LAK ΔSCF on r2SCAN geometries run on MIM structure with a monoclinic HfO₂(010) dielectric, TiN(001) electrodes and 3.7 × 10¹⁴ cm⁻² of excess O, Ti atom (bonded to 5 N at 1.94 to 2.15 Å; 2.3 Å from the defect's centre; in the electrode's outer plane) at an O vacancy (2.0 Å into the monoclinic HfO2(010) from the electrode's outer plane) in a stack (remark: atoms' shifts narrowly missed their lab check; one small model of the interface; a lower structure may be missing) finished: Ti 2p chemical shift relative to the same atom in the absence of the defect = -0.62 eV
HSE06 ΔSCF on r2SCAN geometries run on rutile TiO₂, V(Ti) defect, charge -4, atom: Ti with 6 O at 1.81 to 2.10 Å, 2.8 Å from the defect (remark: such values missed their lab check, which had only other elements) finished: Ti 2p binding energy shift with respect to the pristine bulk = -0.60 eV